Computed values

At the r2SCAN level, dilute-limit Ge incorporation in eta-trimanganese dinitride in I4/mmm (remark: it replaces Mn) shows a ΔH_sol at saturation of 2.14 eV and a volume change ΔV of 3.2 Å³ per solute atom.
At the r2SCAN level, the Na3AlP2(121) surface in Ibam (outermost layer Na, subsurface Na and NaAl, from the bulk band edges) shows an IP of 3.3 eV.